Simulation summary

We ran B2GP-PLYP-D3(BJ)//ωB97X-D3(BJ) on the dissociative attachment process e + NbF5(PH3) → F + NbF4(PH3)⁻ in the gas phase (remark: not checked against measurements; a ground state's spin is unsure) and found that its thermochemical threshold at 0 K is 4.17 eV.